HSE06 predicts that Pd$_{2}$Ti$_{3}$Hf(110) (P4mm, no. 99) (film thickness 4.4 Å) has a work function of 4.14 eV.
r2SCAN gives Y$_{2}$Ge$_{3}$(001) (Immm, no. 71) (film thickness 8.3 Å) a work function of 2.26 eV.
HSE06 predicts that the (010) surface of IrNi5 (Amm2) (6.4 Å film) (remark: doubtful: the k-mesh, or the interpolation on it, may be too coarse) has a work function of 4.21 eV.
HSE06 predicts that BiLa$_{3}$S$_{2}$(11-20) (P-3m1, no. 164) (film thickness 4.3 Å) has a work function of 2.60 eV.
r2SCAN+rVV10 gives the (110) surface of Sr4Mg3Ag (P4/mmm) (14.3 Å film) a work function of 2.88 eV.
PBEsol predicts that Ga$_{2}$CuPdBa(110) (P4/nmm, no. 129) (film thickness 4.4 Å) has a work function of 2.95 eV.
PBEsol gives a (11-20)-oriented film of Zn$_{2}$MgP$_{2}$ (≈8-Å-thick layer with the outermost Zn substituted by Cu, indices in the ordered crystal's lattice basis) a work function of 4.90 eV.
PBEsol predicts that ScYLa$_{2}$(11-20) (R3m, no. 160) (film thickness 7.0 Å) has a work function of 2.90 eV.
HSE06 predicts that AlPt$_{5}$(110) (P4/mmm, no. 123) (film thickness 5.9 Å) has a work function of 5.36 eV.
rVV10 predicts that a sheet of TiF (R-3m) (2 layers) has a work function of 4.43 eV.
TM predicts that PtLa$_{2}$Si$_{2}$(010) (C2/m, no. 12) (film thickness 8.6 Å) has a work function of 3.33 eV.
WC predicts that a (110)-oriented film of Fe$_{2}$WV (roughly 8 angstroms thick) has a work function of 4.47 eV.
rMS-RPBEl predicts that a (001)-oriented film of ZnAg$_{8}$Au$_{2}$ (slab thickness of about 12 Å, surface indexed in the ordered cell) has a work function of 4.15 eV.
PBEsol predicts that CoMoTiHf(110) (F-43m, no. 216) (film thickness 4.4 Å) has a work function of 4.24 eV.
HSE06 gives the (100) surface of LaIrGe2Si (I4mm) (4.4 Å film) a work function of 4.22 eV.
r2SCAN predicts that Ni$_{2}$CoSi$_{6}$(100) (C2/m, no. 12) (film thickness 5.7 Å) has a work function of 5.09 eV.